Compound & Symmetry & System & experiment & Functional & Result \\
\hline
Cs2CaTa2O7 & Imm2 & - & - & r²SCAN & bulk modulus 59 GPa \\
BC₂N & R3m & - & - & HSE & calculated least direct gap 7.32 eV; density 3.53 g/cm³; energy above competing phases 245 meV/atom \\
WMnB & P4/m & - & - & r²SCAN & volume 11.1 Å³ per atom \\
UV₄P₂ & P4₂/mnm & - & - & r²SCAN & density 8.07 g/cm³; energy above competing phases 32 meV/atom; cohesive energy 5.20 eV/atom; states at Fermi level 0.71 per eV per atom \\
Li₃CuO₃ & P4₂/mnm & - & density 3.17 g/cm³ (Li3AuO3 type, powder) & r²SCAN & density 3.21 g/cm³; energy above competing phases 299 meV/atom; cohesive energy 3.78 eV/atom \\
corundum (aluminum oxide) & - & - & band gap 8.7 eV (α, single crystal) & an optimally tuned hybrid & calculated band gap 9.89 eV \\
NaVF₃ & P6₃22 & - & - & r2SCAN+U & density 3.17 g/cm³ \\
Hf₅Si₃ & P6₃/mcm & compare: mixture & - & LDA against the same mixture & energy in LDA above the mixture of its competing phases 35 meV per atom \\